Computed values

| Compound | Case | Theory | Remark | Isotropic hyperfine coupling constant of ¹⁷⁷Hf [MHz] | ¹⁷⁷Hf anisotropic hyperfine parameter b (A∥ = a + 2b) [MHz] |
|---|---|---|---|---|---|
| monoclinic hafnium oxide | In incorporated on the Hf sublattice complexed with Al incorporated on the Hf sublattice, charge -1, spin 1/2, about C1 symmetry, nucleus: Hf with 7 O at 2.03 to 2.28 Å, 3.68 Å from the atom with the most spin | HSE06 hybrid DFT | this charge is never the stable one; the isotropic part lacks core polarization | -3.72 | 0.95 |